DFT results

rutile TiO2 with 4 Sn for Ti in 8 formula units, one quasi-random cell, stress-free, space group Cm, the ideal rutile cell's axes a ≤ b | LDA (remark: not checked against measurements; undoped rutile TiO2 comes out much too soft; includes local shifts around the defects) | site-averaged Ti polar displacement δ_a: 0.037 Å | polar displacement parallel to b averaged over titanium sites: 0.037 Å | mean polar displacement Δ_Ti along c: 0.007 Å
perovskite (CaTiO₃)_8 containing 6 Ca-site Y and 6 Ti-site Al, one quasi-random cell, stress-free, space group Pm, pseudocubic axes a ≤ b ≤ c | LDA (remark: not checked against measurements; the perovskite cell's tilts and polarity may come from its cation order; includes local shifts around the defects) | site-averaged Ti polar displacement δ_a: 0.000 Å | polar displacement parallel to b averaged over titanium sites: 0.044 Å | mean polar displacement Δ_Ti along c: 0.037 Å | formal-charge ionic polarization: 1.0 μC/cm²
rutile-phase TiO₂ containing 2 Al in place of Ti and 1 vacant O site per 8 formula units, lowest arrangement found, (101) film strained 50% of the way to the lattice of IrO2, space group P1, the ideal rutile cell's axes | PBEsol (remark: not checked against measurements; undoped rutile TiO2 comes out much too soft; includes local shifts around the defects) | site-averaged Ti polar displacement δ_a: 0.043 Å | polar displacement parallel to b averaged over titanium sites: 0.041 Å | mean polar displacement Δ_Ti along c: 0.046 Å | formal-charge ionic polarization: 13.5 μC/cm²
(La, Ta) co-doped anatase TiO₂ (1 La_Ti + 1 Ta_Ti in 8 f.u.), lowest arrangement found, stress-free, space group P1, the ideal anatase cell's axes a ≤ b | LDA (remark: not checked against measurements; includes local shifts around the defects) | site-averaged Ti polar displacement δ_a: 0.029 Å | polar displacement parallel to b averaged over titanium sites: 0.014 Å | mean polar displacement Δ_Ti along c: 0.083 Å
rutile TiO2 with 2 Al for Ti and 1 O vacancy in 8 formula units, lowest arrangement found, (101) film at -2% biaxial strain, space group P1, the ideal rutile cell's axes | PBEsol (remark: not checked against measurements; undoped rutile TiO2 comes out much too soft; includes local shifts around the defects) | site-averaged Ti polar displacement δ_a: 0.032 Å | polar displacement parallel to b averaged over titanium sites: 0.034 Å | mean polar displacement Δ_Ti along c: 0.046 Å | formal-charge ionic polarization: 11.6 μC/cm²
rutile TiO₂, (101) film at +3% biaxial strain, space group P1, the ideal rutile cell's axes | LDA (remark: not checked against measurements; undoped rutile TiO2 comes out much too soft) | site-averaged Ti polar displacement δ_a: 0.001 Å | polar displacement parallel to b averaged over titanium sites: 0.001 Å | mean polar displacement Δ_Ti along c: 0.000 Å | formal-charge ionic polarization: 0.4 μC/cm²
rutile TiO2 with 1 Zr for Ti in 8 formula units, (101) film clamped to the lattice of MoO2, space group P1, the ideal rutile cell's axes | PBEsol (remark: not checked against measurements; for one orientation of the dopants; undoped rutile TiO2 comes out much too soft; includes local shifts around the defects) | site-averaged Ti polar displacement δ_a: 0.015 Å | polar displacement parallel to b averaged over titanium sites: 0.059 Å | mean polar displacement Δ_Ti along c: 0.004 Å
rutile-phase TiO₂ containing 2 Lu in place of Ti and 1 vacant O site per 8 formula units, lowest arrangement found, stress-free, space group Imm2, the ideal rutile cell's axes a ≤ b | PBEsol (remark: not checked against measurements; undoped rutile TiO2 comes out much too soft; includes local shifts around the defects) | site-averaged Ti polar displacement δ_a: 0.073 Å | polar displacement parallel to b averaged over titanium sites: 0.073 Å | mean polar displacement Δ_Ti along c: 0.000 Å | formal-charge ionic polarization: 9.9 μC/cm²
perovskite (SrTiO₃)_8 containing 4 Sr-site La and 4 Ti-site Sc, one quasi-random cell, stress-free, space group P1, pseudocubic axes a ≤ b ≤ c | r2SCAN+rVV10 (remark: not checked against measurements; omits the quantum motion that keeps real SrTiO3 non-polar; includes local shifts around the defects) | site-averaged Ti polar displacement δ_a: 0.044 Å | polar displacement parallel to b averaged over titanium sites: 0.034 Å | mean polar displacement Δ_Ti along c: 0.060 Å
Te-alloyed anatase TiO₂ with 3 Te on the Ti sublattice per 8 formula units, one quasi-random cell, stress-free, space group P1, the ideal anatase cell's axes a ≤ b | LDA (remark: not checked against measurements; the anatase cell is partly reconstructed; includes local shifts around the defects) | site-averaged Ti polar displacement δ_a: 0.035 Å | polar displacement parallel to b averaged over titanium sites: 0.021 Å | mean polar displacement Δ_Ti along c: 0.016 Å
hafnium-alloyed rutile TiO₂ containing 1 Hf in place of Ti per 8 formula units, (101) film clamped to the lattice of MoO2, space group P1, the ideal rutile cell's axes | r2SCAN+rVV10 (remark: not checked against measurements; for one orientation of the dopants; undoped rutile TiO2 comes out much too soft; includes local shifts around the defects) | site-averaged Ti polar displacement δ_a: 0.025 Å | polar displacement parallel to b averaged over titanium sites: 0.029 Å | mean polar displacement Δ_Ti along c: 0.007 Å
perovskite (SrTiO₃)_4 cell with 1 Sr missing and W occupying 1 of the Ti positions, lowest arrangement found, stress-free, space group P1, pseudocubic axes a ≤ b ≤ c | r2SCAN+rVV10 (remark: not checked against measurements; omits the quantum motion that keeps real SrTiO3 non-polar; includes local shifts around the defects) | site-averaged Ti polar displacement δ_a: 0.022 Å | polar displacement parallel to b averaged over titanium sites: 0.061 Å | mean polar displacement Δ_Ti along c: 0.124 Å
a (111) superlattice of perovskite SrTiO3 and CaHfO3, 1 and 1 cation planes in turn, stress-free, space group Pc, pseudocubic axes a ≤ b ≤ c | PBEsol (remark: not checked against measurements; omits the quantum motion that keeps real SrTiO3 non-polar) | site-averaged Ti polar displacement δ_a: 0.003 Å | polar displacement parallel to b averaged over titanium sites: 0.008 Å | mean polar displacement Δ_Ti along c: 0.008 Å
perovskite modification of BaTiO₃, (001) film at -1% biaxial strain, space group P4mm, pseudocubic axes a ≤ b | LDA (remark: not checked against measurements; functionals give different space groups) | site-averaged Ti polar displacement δ_a: 0.000 Å | polar displacement parallel to b averaged over titanium sites: 0.000 Å | mean polar displacement Δ_Ti along c: 0.131 Å
perovskite SrTiO3 with 1 La for Sr and 1 Al for Ti in 4 formula units, lowest arrangement found, (110) film at 0% biaxial strain, space group P1, pseudocubic axes a ≤ b | LDA (remark: not checked against measurements; for one orientation of the dopants; omits the quantum motion that keeps real SrTiO3 non-polar; includes local shifts around the defects) | site-averaged Ti polar displacement δ_a: 0.003 Å | polar displacement parallel to b averaged over titanium sites: 0.012 Å | mean polar displacement Δ_Ti along c: 0.005 Å
Zr-alloyed anatase TiO₂ with 4 Zr on the Ti sublattice per 8 formula units, one quasi-random cell, stress-free, space group P21, the ideal anatase cell's axes a ≤ b | r2SCAN+rVV10 (remark: not checked against measurements; functionals disagree on how polar it is; includes local shifts around the defects) | site-averaged Ti polar displacement δ_a: 0.029 Å | polar displacement parallel to b averaged over titanium sites: 0.029 Å | mean polar displacement Δ_Ti along c: 0.000 Å